{"formula": "CaPtAl", "sg": "Pbcm, orthorhombic", "case": "neutral Pt on the Al site, 24-atom cell", "xc": "HSE06 hybrid DFT", "density of states within about 0.4 eV of the Fermi level [states/eV per atom]": 0.346}
{"formula": "GeSi3C", "sg": "R3m", "xc": "r2SCAN meta-GGA", "lattice constant a [Å]": 3.588, "lattice constant c [Å]": 44.87}
{"formula": "Mg2Rh2Al", "sg": "P4/mbm, tetragonal", "case": "neutral vacancy on the Mg sublattice, 40-atom cell", "xc": "r2SCAN meta-GGA", "mean outward shift of the defect site's first shell of neighbours [Å]": -0.015, "largest shift of a host atom [Å]": 0.197}
{"formula": "LaNiRuGe2", "sg": "I-4m2, tetragonal", "xc": "SOGGA", "density of states within about 0.2 eV of the Fermi level [states/eV per atom]": 0.590}
{"formula": "ScInAl2N4", "sg": "R-3m, rhombohedral", "case": "P incorporated on the N sublattice (site 4 of 5), 3.12% P", "xc": "HSE06 hybrid DFT", "theoretical widest gap near the Fermi level [eV]": 1.969, "theoretical gap between filled and empty levels [eV]": 1.969}
{"formula": "CaInF6", "sg": "Fm-3m, cubic", "case": "(001) face, 8.6 Å film", "xc": "r2SCAN meta-GGA", "work function [eV]": 10.2}
{"formula": "FeIr2Pt", "sg": "I-4m2, tetragonal", "xc": "MS-PBEl", "density of states within about 0.2 eV of the Fermi level [states/eV per atom]": 0.761, "mean Fermi velocity [10⁵ m/s]": 3.407, "spin polarisation near the Fermi level [%]": -14.48, "largest spin moment on one atom [μB]": 3.123}
{"formula": "cubic perovskite strontium metasilicate", "case": "Nb incorporated on the Si sublattice, 12.5% Nb", "xc": "r2SCAN meta-GGA", "remark": "doubtful", "largest spin moment on one atom [μB]": 0.558}
{"formula": "Pt3Ge2", "sg": "Cmcm, orthorhombic", "case": "Re incorporated on the Pt sublattice (10-fold site), 1 in 18", "xc": "DFT (PBEsol)", "substitution energy [eV]": 1.8}
{"formula": "Pt2Pd8MgInGe2", "sg": "I4/mmm", "xc": "DFT (PBEsol)", "volume [Å³ per atom]": 16}
{"formula": "Mg4YCu", "sg": "Cmmm, orthorhombic", "case": "Pb incorporated on the Mg sublattice (site 2 of 6), 1 in 32", "xc": "r2SCAN meta-GGA", "lattice constant a [Å]": 13.49, "lattice constant b [Å]": 20.27, "lattice constant c [Å]": 3.863, "mean distance from the doped site to its 12 nearest neighbours [Å]": 3.252, "change in volume per atom [%]": -0.055}
{"formula": "TaNb2WS8", "sg": "Imm2", "case": "neutral S vacancy (site 3 of 4), 24-atom cell, from the pure elements", "xc": "PET-OMAD-S (machine-learned potential)", "remark": "doubtful: it includes the strain energy of another functional's geometry", "formation energy [eV]": 2.7}